Q: What does optB88-vdW//rev-vdW-DF2 give for the reaction Ni(EtCp)2* → Ni(EtCp)* + (EtCp)* on Al-terminated Ni2Al3(10-11) (remark: this method puts whole depositions too far uphill)?
A: The reaction energy at infinite separation of the adsorbed species is -3.24 eV.

Task: estimate the rev-vdW-DF2//r2SCAN+rVV10 result for the reaction ZrBr3* + F* + SiBr4(g) → ZrBr4* + SiFBr3(g) at a top Zr atom (originally bonded to 6 F) on β-ZrF4(-111) (1.80 nm² cell) (remark: not checked against measurements; a state may be metastable).
Answer: reaction energy of the ligand's uptake 0.46 eV